First-principles data

- clean monoclinic HfO$_{2}$($\bar{1}$11) surface, surface Hf atom (bonded to 6 O, and to O of the adsorbate; 1.1 Å below the adsorbate-free surface's top heavy atom; one of 3 alike) beside intact adsorbed W(CO)6, adsorption density 0.76 nm⁻²: r²SCAN+rVV10 shortest Hf-O bond distance 2.05 Å, distance from Hf to its farthest bonded O neighbor 2.23 Å, d(Hf–O_ads) 2.41 Å